Computed values

At the r²SCAN level, a (100)-oriented LaSH surface (P4/nmm) (film 8.1 angstroms in thickness) shows a separation of the film's two opposite outermost atomic planes of 6.316 Å and a smallest interatomic separation of 2.372 Å. At the GGA-PBEsol level, a (110)-oriented TiCrH surface (Amm2) (film 8.7 angstroms in thickness) (remark: doubtful) shows a separation of the film's two opposite outermost atomic planes of 7.766 Å and a smallest interatomic separation of 1.680 Å. According to GGA-PBEsol, the (0001) surface of alpha-quartz GeO2 (P3121) (17.1 Å film) has a separation of the film's two opposite outermost atomic planes of 14.61 Å. According to GGA-PBEsol, a (010)-oriented alpha-HGaO2 surface (film 6.0 angstroms in thickness) has a separation of the film's two opposite outermost atomic planes of 5.012 Å and a smallest interatomic separation of 1.019 Å. At the GGA-PBE level, a (111)-oriented delta-TiH2 surface (Fm-3m) (film 23.0 angstroms in thickness) shows a separation of the film's two opposite outermost atomic planes of 22.17 Å and a smallest interatomic separation of 1.893 Å. According to GGA-PBEsol, a (010)-oriented KHS surface (P2_1/m) (film 9.7 angstroms in thickness) has a separation of the film's two opposite outermost atomic planes of 8.421 Å and a smallest interatomic separation of 1.362 Å. According to GGA-PBE, a (11-20)-oriented TiMoNH surface (R3m) (film 5.9 angstroms in thickness) has a separation of the film's two opposite outermost atomic planes of 4.439 Å and a smallest interatomic separation of 1.921 Å. At the GGA-PBE level, a (11-20)-oriented TaNbCP surface (P-6m2) (film 8.1 angstroms in thickness) shows a separation of the film's two opposite outermost atomic planes of 6.856 Å. According to GGA-PBEsol, a (001)-oriented fcc NiH surface (film 9.2 angstroms in thickness) has a separation of the film's two opposite outermost atomic planes of 7.701 Å and a smallest interatomic separation of 1.753 Å. According to GGA-PBEsol, the (110) surface of NiO2 (I4/m) (13.3 Å film) (remark: doubtful) has a separation of the film's two opposite outermost atomic planes of 12.42 Å. According to GGA-PBE, the (001) surface of rutile MoO2 (P42/mnm) (6.4 Å film) has a separation of the film's two opposite outermost atomic planes of 4.664 Å. At the GGA-PBEsol level, a (001)-oriented YbH2 surface (Pnma) (film 9.8 angstroms in thickness) shows a separation of the film's two opposite outermost atomic planes of 8.588 Å and a smallest interatomic separation of 2.159 Å. According to GGA-PBEsol, a (010)-oriented TaVH surface (Cm) (film 6.4 angstroms in thickness) has a separation of the film's two opposite outermost atomic planes of 5.430 Å and a smallest interatomic separation of 1.749 Å. According to GGA-PBE, a (10-11)-oriented hexagonal close-packed Cd surface (film 7.1 angstroms in thickness) (remark: doubtful: the cells may differ in a second way, such as a distortion that only some of them made, so their differences needn't come from the stated change) has a separation of the film's two opposite outermost atomic planes of 5.620 Å. At the GGA-PBE level, a (100)-oriented SiO2 surface (Pna2_1) (film 5.1 angstroms in thickness) (remark: doubtful) shows a separation of the film's two opposite outermost atomic planes of 2.547 Å. According to GGA-PBEsol, the (110) surface of LiH (Fm-3m) (9.8 Å film) (remark: doubtful) has a separation of the film's two opposite outermost atomic planes of 8.369 Å and a smallest interatomic separation of 1.880 Å.